Q: What does DFT-HSE06 give for the (100) PoGa$_{2}$Se$_{4}$ surface [I4/m] (11.3 Å thick layer)?
A: The calculated min. direct gap is 2.004 eV.

Q: What does r²SCAN+rVV10+SOC give for SnAg$_{3}$Ba [I4mm] (remark: doubtful: it includes the strain energy of another functional's geometry)?
A: The E$_{form}$ is -0.28 eV/atom.